Calculated properties

1. O2PbV (space group R-3m, no. 166), -2% [11-20] uniaxial strain: DFT (PBEsol) (remark: without LO-TO splitting) highest optical phonon frequency at Γ 485 cm⁻¹
2. Au3Ge (space group Pm-3m): DFT (PBEsol) (remark: without LO-TO splitting) highest optical phonon frequency at Γ 128 cm⁻¹
3. IrS2 (space group P42/mnm, no. 136): r2SCAN meta-GGA (remark: without LO-TO splitting) highest optical phonon frequency at Γ 485 cm⁻¹
4. Sn4HgSeTe4 (space group R3m): SevenNet-0 (machine-learned potential) (remark: without LO-TO splitting) highest optical phonon frequency at Γ 146 cm⁻¹
5. WSeTe (space group C2/m), -1% biaxial strain in the (100) plane: r2SCAN+D3(BJ) (remark: without LO-TO splitting) highest optical phonon frequency at Γ 298 cm⁻¹
6. AuIn2SbTe2 (space group I-4m2, no. 119), in the unit cell of AgIn2SbTe2: rev-vdW-DF2 (remark: without LO-TO splitting) highest optical phonon frequency at Γ 166 cm⁻¹
7. C2MoTa2V (space group Pm, no. 6): PET-OMAD-S (machine-learned potential) (remark: without LO-TO splitting) highest optical phonon frequency at Γ 735 cm⁻¹
8. Au2GeY3 (space group P4/mmm, no. 123): PET-MAD-S 1.6 (machine-learned potential) (remark: without LO-TO splitting) highest optical phonon frequency at Γ 174 cm⁻¹
9. CH4 (space group C2/c, no. 15), under 6 GPa: r2SCAN+D3(BJ) (remark: without LO-TO splitting) highest optical phonon frequency at Γ 3242 cm⁻¹
10. AgRhTe2 (space group R-3m, no. 166): MACE-MPA-0 (machine-learned potential) (remark: without LO-TO splitting) highest optical phonon frequency at Γ 221 cm⁻¹
11. Ir2NiZr (space group P4/mmm, no. 123): HSE12s (remark: without LO-TO splitting) highest optical phonon frequency at Γ 234 cm⁻¹
12. rhombohedral ZnIn2S4 (space group R3m), +0.5% biaxial strain in the (0001) plane: rVV10 (remark: without LO-TO splitting) highest optical phonon frequency at Γ 339 cm⁻¹